## InGaZnO4 (P2/m), N on O's site next to N on O's site, Ga and Zn ordered in rows, charge -1, C1 symmetry
r²SCAN results
mean N–Ga distance over 2 neighbors of the defect N with the shorter nearest-Ga distance: 1.872 angstrom
mean N–Ga distance over 2 neighbors of the defect N with the longer nearest-Ga distance: 1.922 angstrom
net μ_spin: 1 Bohr magnetons

## In-Ga-Zn oxide (amorphous, 2:2:1 metal atomic ratio), O atom (bonded to 2 In, 1 Ga and 1 Zn at 1.86 to 2.23 Å), quenched structure 1, no defects
LAK on r2SCAN geometries results
remark: such values missed their lab check; a learned potential made the glass
nuclear quadrupole coupling constant C_Q of ¹⁷O: 0.97 MHz

## vacuum-separated Hf0.5Zr0.5O2 (-101) slab containing 8 cation layers and constructed from the monoclinic structure (space group P21/c), Hf planes alternating with Zr planes, HCl coverage: 3 per 35 Å² cell on each face
r2SCAN+rVV10 results
remark: not checked against measurements; sensitive to the arrangement of H; the k-mesh can miss a band edge
ionisation energy (mean of both faces): 7.91 eV
Eea averaged over the two sides: 4.19 eV
theoretical E_gap (counting any surface states): 3.72 eV

## Al (Fm-3m), O trapped at a vacancy, O next to 3 Al, including the vacancy's formation, O taken from H2O with release of H2
r2SCAN+rVV10 on rescaled r2SCAN geometries results
remark: not checked against measurements
energy of solution ΔE_sol (ZPE not included): -0.45 eV
solution energy with zero-point vibrational energy (ZPVE) evaluated at the r2SCAN level: -0.66 eV

## hydroxylated monoclinic HfO2(-111) surface with terminal and bridging OH densities of 2.3 and 2.3 nm⁻², respectively, reaction Ru(chd)(CO)3 → Ru(chd)(CO)2* + CO (neutral ligand's displacement; chd = 1,3-cyclohexadiene), cell cross-section 1.31 nm² parallel to the surface
transition-state theory on r2SCAN+rVV10 results
remark: not checked against measurements
log10 of the surface reaction rate constant in s⁻¹, starting from the adsorbed state, at 100 °C: -3.3
log10 of the surface reaction rate constant in s⁻¹, starting from the adsorbed state, at 200 °C: 0.3
log10 of the surface reaction rate constant in s⁻¹, starting from the adsorbed state, at 300 °C: 2.7
log10 of the surface reaction rate constant in s⁻¹, starting from the adsorbed state, at 400 °C: 4.3

## Cu (Fm-3m), (430) surface, unreconstructed, vicinal to (110)
GGA-PBEsol results
remark: not checked against measurements
γ_surf: 1.95 J/m2
expt.: Cu (Fm-3m): mean surface energy = 1.72 J/m² (polycrystal)

## gaseous InMe2(StBu), name: (tert-butanethiolato)dimethylindium
binary-encounter-Bethe (BEB) theory on Hartree-Fock orbitals with an ωB97M-V threshold results
remark: not checked against measurements
total electron-impact ionization cross section at the peak: 24.4 Å²
electron energy at the peak of the ionisation cross section: 72 eV

## Co(tmeda) adsorbed on Co(0001), tmeda: tetramethylethylenediamine
RPBE//rev-vdW-DF2 results
remark: the same calculation in rev-vdW-DF2 missed its lab check
E_form using solid Co and CH4, NH3 and H2 gases as references: 7.28 eV

## HfO2/SiO2 bilayer on (001)-oriented Si0.75Ge0.25 epitaxially strained to the Si lattice, model's only Si atom bonded to one Ge, one H, one O and one Si in the Si0.75Ge0.25 in a stack
PBEsol on HSE06 geometries results
remark: atoms' shifts narrowly missed their lab check; one small model of the interface; the alloy is an ordered stand-in; the frozen core made Si's shifts 12% too large in test molecules
initial-state Si 2p binding-energy shift (relative to the mean line inside the Si0.75Ge0.25): 0.25 eV

## clean (0001) facet of Ru, reaction OctPO3H2 → C8H18O3P* + H* (by O-H scission; OctPO3H2 = octylphosphonic acid), cell footprint 1.57 nm²
optB88-vdW//r2SCAN+rVV10 results
remark: r2SCAN+rVV10 missed its lab check on barriers; crowded by its periodic images
barrier height measured from the adsorbed state: 0.36 eV
ΔETS (vs. separated reactants): -1.70 eV

## polar orthorhombic (Pca21) HfO2 with Zr on 25% of the cation sites, with the dopants filling adjacent cation planes in turn, normal to the polar phase's b axis, stress-free, Hf24Zr8O64 cell, uniform polarization reversal with the polar and spacer layers swapping roles
LDA results
remark: not checked against measurements
E_reversed − E_initial (dopants fixed in place): 0.0 meV per formula unit
half of the polarisation reversal 2P_s along the c-axis: 56.8 μC/cm²

## alpha-quartz SiO2 (P3221), P on Si's site, charge 0, spin 1/2, about C2 symmetry, nucleus: Si with 4 O at 1.60 to 1.63 Å, 3.06 Å from the atom with the most spin, mean of 2 alike
HSE results
remark: this charge is never the stable one; the isotropic part lacks core polarization
²⁹Si principal hyperfine coupling constant (smallest in magnitude): 0.11 MHz
median-magnitude eigenvalue of A(²⁹Si): 0.38 MHz
largest-magnitude principal value of the ²⁹Si hyperfine tensor: 1.02 MHz

## fluorinated (0001) surface of α-Al2O3 with a bridging F density of 15.3 nm⁻², O atom (bonded to F and 2 Al of the surface) of reacted atomic O (turned into FO (with F from the slab, on Al)), at a coverage of 0.73/nm²
r2SCAN ΔSCF on r2SCAN+rVV10 geometries results
remark: its lab check passed, but had no case like this; other products may be lower; less sure, as electrons probably drifted into a level that the hole pulls down
O 1s BE (vs. E_vac of the adsorbate-free surface, one-point calibration to experiment): 540.44 eV
XPS chemical shift of O 1s from the substrate component: 2.19 eV
O 1s XPS shift due to final-state effects, measured from the substrate's own peak: 0.18 eV

## Cu at the coincidence-site interface joining Ru(0001) to TiN(001), 1 solute per 1.01 nm², 16:11 surface unit cell match, twist angle 4.3°, TiN strain 3.1% and -0.2%
GGA-PBEsol results
remark: the same calculation in r2SCAN missed its lab check; an idealized interface, with no sites tried inside the TiN
Rice-Wang change in work of separation per solute atom, solute on the TiN fracture surface (negative if embrittling): 2.59 eV

## SiBrI3* → SiI3* + Br* on the Si-terminated tetragonal WSi2(112) surface
harmonic transition-state theory on r2SCAN+rVV10//rev-vdW-DF2 results
remark: the same calculation in rev-vdW-DF2 missed its lab check on barriers; the barrier may be far too high, as the path may not begin at the reactant's lowest pose; the saddle is mainly another motion than the bond's breaking; further bonds break past the saddle
log10 of the site-normalized backward rate constant in s⁻¹ at unit coverages, 300 °C: -1.0
common logarithm of the reaction probability per molecule striking the surface from the gas at 300 °C: 0.0

## TMA/Nb(110) (clean surface), undissociated, 0.81 molecules/nm²
r2SCAN+rVV10 results
remark: at best metastable, as a reacted form is lower in r2SCAN+rVV10
surface deformation energy: 0.30 eV
deformation energy of the adsorbate: 3.45 eV
interaction term of the adsorption energy, with adsorbate and surface in their deformed geometries: -6.18 eV
adsorption energy contribution from nonlocal vdW correlation: -0.55 eV

## Ga-P bond breaking by HF(aq) in GaP modeled as a Ga(OH)2(H2O)-PH2 cluster, pathway with the entering group first bound to the metal, at 1 M etchant with 4 more explicit waters
LC-ωPBE-D3(BJ)/SMD//B3LYP-D4 results
remark: this method missed its lab check; includes the metal's uptake of water; the metal may hold too few waters
Gibbs free energy of the reactant complex relative to the separated reactants at 25 °C: -10.2 kJ mol⁻¹
free energy ΔG at 25 °C of the first activated complex, for transfer of H, taking the separated reactants as zero: 28.0 kJ mol⁻¹
Gibbs energy of the first intermediate relative to the separated reactants (with the bond whole and no new group other than water on the metal, 25 °C): 10.2 kJ/mol
G_rel(TS2) at 25 °C (Ga–F bond making, isolated reactants = 0): 28.3 kJ mol⁻¹
Gibbs free energy of the second intermediate (bond intact, new non-water ligand on the metal) relative to the separated reactants at 25 °C: -18.4 kJ mol⁻¹
free energy of the product complex with respect to the isolated reactants at 25 °C: -33.7 kJ mol⁻¹

## 4H-SiC (P63mc), Mg on Si's site next to interstitial H, 4H polytype, charge +1, spin 1, on the quasi-cubic site of Si, about Cs symmetry, nucleus: Si with 4 C at 1.87 to 1.89 Å, 1.87 Å from the atom with the most spin, mean of 2 alike
r2SCAN on HSE06 geometries results
site spin magnetisation (Voronoi-cell integration): 0.006 electrons

## the reaction MoO(CH2CHCH2)* → MoO* + CH2CHCH2* on Mo(110)
optB88-vdW//rev-vdW-DF2 results
remark: the same calculation in rev-vdW-DF2 missed its lab check; no saddle, as the path falls straight to the products
Ea along the proposed path (from the adsorbed reactant): 1.18 eV

## gaseous VO2(OH), name: hydroxodioxovanadium
ωB97M-V without VV10//ωB97X-D3(BJ) results
remark: not checked against measurements
rotationally averaged electronic polarisability in the static limit: 6.12 Å³

## β-silicon nitride (P6_3/m, #176), Si–vacancy defect pair (Si(N)–V(N)), N sites with 3 Si ligands, mean bond length 1.74 Å, and 3 Si ligands, mean bond length 1.74 Å, net spin moment 0 μB when the charge is 0 and 1 μB when it is -1, metastable geometry at charge 0
HISS results
remark: one charge is never the lowest (negative U); such values missed their lab check
vertical emission energy for radiative capture of an electron by the defect in charge state 0: 2.37 eV
vertical optical transition energy for electron ionization at q = -1: 3.98 eV
Eem^vert (h⁺ capture, initial q = -1): 2.65 eV
optical ionization energy (vertical) for hole detrapping from charge 0: 4.25 eV

## diamond-cubic germanium (Fd-3m, #227), Ag hopping between interstitial positions, path: the lowest for long-range travel, charge +1
HSE results
remark: the same calculation in r2SCAN missed its lab check
migration volume ΔVm = ∂Em/∂P: 3.4 Å³
dE_m/dε for in-plane biaxial strain, (001) plane (ε > 0 in tension): -20 meV/%
lowest (signed) strain coefficient of the migration energy among orientations, under uniaxial tension along [110]: -25 meV/%
max. dE_m/dε over orientations (uniaxial stress ∥ [110], tensile ε > 0): 6 meV/%

## an isolated pair of neutral Sn and Pb atoms, lowest electronic state found, relative to the separate atoms
scalar-relativistic CCSD(T) results
remark: not checked against measurements
pair potential V(r) at r = 0.9 Å: 564.9 eV
pair potential V(r) at r = 1 Å: 359.4 eV
pair potential V(r) at r = 1.1 Å: 228.8 eV

## splitting of an adsorbed N2H4 molecule into 2 NH2 adspecies on Ir(211)
r2SCAN+rVV10//rev-vdW-DF2 results
remark: not checked against measurements
surface reaction energy ΔE, each adsorbate in its own cell: -2.56 eV